{"compound": "InMnMoO6Sc", "space_group": "R3, #146", "method": "OFR2", "density of states within about 0.4 eV of the Fermi level [states/eV per atom]": 0.290, "spin polarisation near the Fermi level [%]": 98.60, "largest spin moment on one atom [μB]": 4.303}
{"compound": "Al2O9Sr3Ta", "space_group": "P-3m1, #164", "system": "point defect Zn(Al), sublattice concentration 1/6", "method": "HSE06 hybrid DFT", "density of states within about 0.4 eV of the Fermi level [states/eV per atom]": 0.346}
{"compound": "AgCu3P4Sr2", "space_group": "P-4m2, #115", "method": "TASK", "density of states within about 0.4 eV of the Fermi level [states/eV per atom]": 0.325}
{"compound": "NbRu2Al", "space_group": "Fm-3m", "system": "Ga substituting for Ru, 1 in 16", "method": "HSE06 hybrid DFT", "density of states within about 0.4 eV of the Fermi level [states/eV per atom]": 0.276}
{"compound": "Sr2IrZn", "space_group": "R3m", "system": "neutral Ir vacancy, 28-atom cell", "method": "DFT (PBEsol)", "density of states within about 0.4 eV of the Fermi level [states/eV per atom]": 0.601}
{"compound": "Al5Fe8Ge2Zn", "space_group": "Amm2, #38", "system": "two solute atoms near each other", "method": "DFT (PBEsol)", "remark": "doubtful: it relaxed to a cell whose proportions differ from the given one's by over 8%", "density of states within about 0.4 eV of the Fermi level [states/eV per atom]": 1.029, "spin polarisation near the Fermi level [%]": -47.50, "net spin moment of the cell [μB]": 9.16, "largest spin moment on one atom [μB]": 1.119, "interaction energy of the pair (negative for attraction) [eV]": -0.082}
{"compound": "IrNb", "space_group": "P4/mmm, #123", "system": "point defect Ta(Ir), sublattice concentration 1/16", "method": "HSE06 hybrid DFT", "density of states within about 0.4 eV of the Fermi level [states/eV per atom]": 0.517}
{"compound": "Nb2Si2V", "space_group": "P4/mbm, #127", "system": "point defect v(Si)⁰, 30-atom supercell", "method": "DFT (PBEsol)", "density of states within about 0.4 eV of the Fermi level [states/eV per atom]": 0.657}